First-principles data

monoclinic GaAlO3 (C2/m), (110) surface, 8.7 Å film by HSE06@PBE -> electron affinity 3.68 eV